DFT results

[BEEF-vdW] MgZn4S4Se (space group Imm2): calculated min. direct gap = 2.064 eV
[TM] BaAuP (space group P63/mmc), Sn substituting for P, 25% Sn: electronic DOS in a window of about ±0.4 eV centered on the Fermi energy = 0.266 states/eV per atom
[HSE12s] Sc2LiGa2 intermetallic (space group P4/mbm): volume = 19.5 Å³ per atom
[DFT-r2SCAN] Mg2In3 intermetallic (space group R-3m), neutral indium vacancy (next to 9 In and 3 Mg), calculated in a cell of 35 atoms: electronic DOS in a window of about ±0.4 eV centered on the Fermi energy = 0.331 states/eV per atom
[DFT-PBEsol] Rh4Cu5 intermetallic (space group I4/mmm), substitutional aluminum impurity at the copper site (next to 4 Cu and 8 Rh), substitution level 1/15: substitution energy E_sub = -1.77 eV
[HISS] Mg2LaNi9 intermetallic (space group R-3m), neutral magnesium vacancy, calculated in a cell of 36 atoms (remark: doubtful: the cells may be in different spin or electronic states, so their differences needn't come from the stated change): electronic DOS in a window of about ±0.4 eV centered on the Fermi energy = 0.225 states/eV per atom, spin polarization near EF = 5.23 %, total spin moment ms of the cell = 12.99 Bohr magnetons, largest local spin magnetic moment μ_spin = 0.899 Bohr magnetons
[DFT-PBEsol] RuCo2CuAl4 intermetallic (space group I4/mmm): C33 = 234.6 GPa, C44 = 131.2 GPa, VRH Poisson's ratio = 0.265, aggregate compressional wave velocity VP = 6.928 km s⁻¹, shear sound speed (polycrystalline) = 3.917 km s⁻¹, Debye temperature from elastic constants = 564.3 K
[SevenNet-l3i5 (machine-learned potential)] titanium copper germanide TiCu2Ge (space group P4/mmm), neutral interstitial boron atom, 32-atom simulation cell, with respect to the elemental phases: E_form = -0.75 eV